a C dangling bond (backed by three Si) near the interface of SiO2 on the polar faces of 4H-SiC (0.8 Å into the 4H-SiC from interface 2, the C face, (000-1), of 4H-SiC against SiO2, total charge +1, reaction: C-H → bare C + H on a nearby anion) was studied in hybrid DFT (HSE06) (remark: one path at one site in one model; this method missed its lab check), where its energy of the transition state relative to the neutral passivated site alone and a hole at the valence edge of 4H-SiC equals 2.25 eV.